Computed values

crystal  symmetry  case  functional  remark  result
h-BN monolayer, free-standing, with a 21.8° tilt grain boundary of 5- and 7-membered rings with like-atom B-B bonds, and one Ga atom  -  adsorbed from below  r2SCAN+rVV10  -  q<sub>Bader</sub>(Ga) 0.40 e; Ga magnetic moment (Hirshfeld) 0.36 μ_B; total spin moment of the cell 1 μ_B; shortest Ga–B interatomic distance 2.47 angstrom
amorphous InGaZnO<sub>4</sub> with 6.9 OH groups/nm²  -  surface Ga atom (bonded to 3 O, and to C of the adsorbate; 1.0 Å below the adsorbate-free surface's top heavy atom) beside reacted GaMe3 (split into C2H6Ga (on O) and CH3 (on Ga)), surface coverage 0.86 nm⁻²  r2SCAN on r2SCAN+rVV10 geometries  one small patch, and a learned potential made the glass; the surface is metastable, as it has a lower form; other products may be lower  Q<sub>Bader</sub> of Ga (ground state) 1.69 e; net Bader charge of the core-ionized gallium atom, core-hole charge included 2.04 e
zinc-blende GaAs  -  Ru<sub>Ga</sub>, charge +1, atom: Ga with 4 As at 2.45 to 2.50 Å, 4.0 Å from the defect  DFT (r2SCAN)  -  QTAIM atomic charge of Ga in the ground state 0.65 e; Δq<sub>Bader</sub>(Ga) relative to the pristine bulk -0.02 e
wurtzite GaN  No. 186  V<sub>N</sub>-Sn<sub>Ga</sub> pair, charge state 0  DFT (r2SCAN)  the vacancy's electrons may be shared out unevenly  atoms-in-molecules (AIM) charge of one gallium atom 2.2 Å from the defect's center 1.30 e; Ga Bader charge (mean of 2 atoms, 2.4 Å from defect centre) 1.08 e; atoms-in-molecules (AIM) charge of one nitrogen atom 2.5 Å from the defect's center -1.59 e; atoms-in-molecules (AIM) charge of one nitrogen atom 2.6 Å from the defect's center -1.61 e; atoms-in-molecules (AIM) charge of one nitrogen atom 2.7 Å from the defect's center -1.61 e; atoms-in-molecules (AIM) charge of one nitrogen atom 3.0 Å from the defect's center -1.60 e
β-Ga2O3  C2/m  F on O's site, charge +1, on the O site with 3 Ga at 1.84 to 1.94 Å, atom: Ga with 3 O at 1.80 to 1.82 Å and 1 F at 1.93 Å, 1.9 Å from the defect  DFT (r2SCAN)  -  QTAIM atomic charge of Ga in the ground state 1.94 e; Δq<sub>Bader</sub>(Ga) relative to the pristine bulk 0.03 e